With LDA, we obtain for Au2Ag3 (space group I4/mmm) (at 3 GPa) a DOS within ~0.2 eV of E_F of 0.277 states/eV per atom.

With r2SCAN, we obtain for orthorhombic Ir2B (space group Pnnm, no. 58) a DOS within ~0.2 eV of E_F of 0.500 states/eV per atom.

Calculations on tetragonal Pd3Pt (space group I4/mmm, no. 139) with r2SCAN+SOC yield a DOS within ~0.2 eV of E_F of 1.753 states/eV per atom and an average Fermi velocity of 2.465 10⁵ m/s.

Calculations on orthorhombic ZrTa2C (space group Cmmm, no. 65) (biaxial ε_∥ = +1%, (001) plane) with PBEsol yield a DOS within ~0.2 eV of E_F of 0.509 states/eV per atom, an average Fermi velocity of 3.561 10⁵ m/s, a strain energy per atom of 4.365 meV atom⁻¹ and a mean in-plane normal stress in the tension-positive convention of 4.296 GPa.

Calculations on tetragonal Y3ScIr4 (space group P4/mmm, no. 123) with vdW-DF3-opt2 yield a DOS within ~0.2 eV of E_F of 0.342 states/eV per atom.

With PBEsol, we obtain for tetragonal Zr2CO (space group P4/mmm, no. 123) a DOS within ~0.2 eV of E_F of 0.358 states/eV per atom, an average Fermi velocity of 7.492 10⁵ m/s, a Voigt–Reuss–Hill shear modulus of 140.0 GPa, an isotropic Young's modulus in the Voigt–Reuss–Hill (VRH) scheme of 350.9 GPa, an elastic modulus C11 of 406.9 GPa and an elastic modulus C12 of 212.2 GPa.

Calculations on ZrZn2Sb (space group I-4m2) with OFR2 yield a DOS within ~0.2 eV of E_F of 0.376 states/eV per atom and an average Fermi velocity of 5.076 10⁵ m/s.

With HISS, we obtain for tetragonal iron diantimonide (FeSb2) (space group I4/mcm, no. 140) a DOS within ~0.2 eV of E_F of 0.342 states/eV per atom, a degree of spin polarisation around E_F of 18.47 % and a maximum spin magnetic moment on a single atom of 3.319 μ_B.

With r2SCAN, we obtain for hexagonal NbIrLi (space group P-62m, no. 189) (lattice fixed to that of NbIrZn) (remark: doubtful) a DOS within ~0.2 eV of E_F of 0.785 states/eV per atom.

With GFN1-xTB (tight binding), we obtain for rhombohedral GeSi7 (space group R3, no. 146) a DOS within ~0.2 eV of E_F of 0.119 states/eV per atom.

With r2SCAN, we obtain for Zn2SeTe (space group R-3m) (on the lattice of Sn2SeTe) a DOS within ~0.2 eV of E_F of 0.960 states/eV per atom.

With LDA, we obtain for tetragonal Mo2Ge (space group P4/nmm, no. 129) (lattice fixed to that of Ti2Ge) a DOS within ~0.2 eV of E_F of 0.784 states/eV per atom.

With HSE06, we obtain for rock-salt ZrN (space group Fm-3m) (-1.5% biaxial strain in the (111) plane) a DOS within ~0.2 eV of E_F of 0.278 states/eV per atom and an average Fermi velocity of 11.66 10⁵ m/s.

With HSE06, we obtain for hexagonal Pt5Al (space group P-62m, no. 189) a DOS within ~0.2 eV of E_F of 0.685 states/eV per atom, a Voigt–Reuss–Hill shear modulus of 44.20 GPa, an isotropic Young's modulus in the Voigt–Reuss–Hill (VRH) scheme of 125.2 GPa, an elastic modulus C11 of 305.8 GPa, an elastic modulus C12 of 222.3 GPa and an elastic modulus C13 of 222.2 GPa.

With TM, we obtain for Sc2HfCu2 (space group P-3m1) a DOS within ~0.2 eV of E_F of 1.125 states/eV per atom.

With WC, we obtain for monoclinic TaW2Nb (space group C2/m, no. 12) (lattice fixed to that of TaW2Mo) a DOS within ~0.2 eV of E_F of 0.696 states/eV per atom and an average Fermi velocity of 6.604 10⁵ m/s.

Calculations on trigonal In2GaN2As (space group P3m1, no. 156) (shear strain of +3% between the [1-100] and [11-20] directions) with HSE06 yield a DOS within ~0.2 eV of E_F of 0.055 states/eV per atom, a strain energy per atom of 2.477 meV atom⁻¹ and a σ_shear of 1.510 GPa.

Calculations on rhombohedral SnCdS2 (space group R-3m, no. 166) (lattice fixed to that of SnHgS2) with r2SCAN yield a DOS within ~0.2 eV of E_F of 0.206 states/eV per atom and an average Fermi velocity of 4.909 10⁵ m/s.

With vdW-DF2, we obtain for BaNi3Ag2 (space group P6/mmm) a DOS within ~0.2 eV of E_F of 1.112 states/eV per atom.

With PBEsol, we obtain for trigonal CsRb3K2As2 (space group P3m1, no. 156) (under uniaxial strain of +1% in the [0001] direction) a DOS within ~0.2 eV of E_F of 0.515 states/eV per atom, a strain energy per atom of 0.271 meV atom⁻¹ and a longitudinal stress in uniaxial tension (+) or compression (−) of 0.211 GPa.

With PBEsol, we obtain for rhombohedral Eu4SeTe3 (space group R-3m, no. 166) (remark: doubtful: the average over energy may be far from the value at the Fermi level itself, and can even change the other way) a DOS within ~0.2 eV of E_F of 1.798 states/eV per atom.

Calculations on hexagonal Lu2In (space group P63/mmc, no. 194) with PBEsol yield a DOS within ~0.2 eV of E_F of 1.135 states/eV per atom.

Calculations on cubic Nb3Pd (space group Pm-3n, no. 223) with rSCAN yield a DOS within ~0.2 eV of E_F of 1.124 states/eV per atom.

With AM05+SOC, we obtain for D022 VPd3 (space group I4/mmm, no. 139) (biaxial ε_∥ = -2%, (001) plane) a DOS within ~0.2 eV of E_F of 0.859 states/eV per atom, a maximum spin magnetic moment on a single atom of 0.410 μ_B and a magnitude of the largest atomic orbital magnetic moment of 0.005 μ_B.

With HSE12s, we obtain for monoclinic rhodium silicide (RhSi) (space group P21/c, no. 14) a DOS within ~0.2 eV of E_F of 0.050 states/eV per atom.

With rSCAN, we obtain for cubic Y3ZrO (space group Pm-3m, no. 221) a DOS within ~0.2 eV of E_F of 1.199 states/eV per atom.

With WC, we obtain for rhombohedral Hf2B (space group R3m, no. 160) a DOS within ~0.2 eV of E_F of 0.587 states/eV per atom.

Calculations on tetragonal NbRu2 (space group I4/mmm, no. 139) with optB88-vdW yield a DOS within ~0.2 eV of E_F of 0.872 states/eV per atom and an average Fermi velocity of 4.183 10⁵ m/s.

Calculations on tetragonal SrAlLaIn (space group P4mm, no. 99) with SCAN+rVV10 yield a DOS within ~0.2 eV of E_F of 0.552 states/eV per atom.

With HISS, we obtain for orthorhombic ScPb (space group Cmcm, no. 63) a DOS within ~0.2 eV of E_F of 0.400 states/eV per atom and an average Fermi velocity of 5.901 10⁵ m/s.

Calculations on cubic NbCr2 (space group Fd-3m, no. 227) (lattice fixed to that of VCr2) with MS2 yield a DOS within ~0.2 eV of E_F of 1.004 states/eV per atom and a maximum spin magnetic moment on a single atom of 0.000 μ_B.

Calculations on tetragonal ScHf4N4 (space group I4/m, no. 87) with TPSS yield a DOS within ~0.2 eV of E_F of 0.341 states/eV per atom.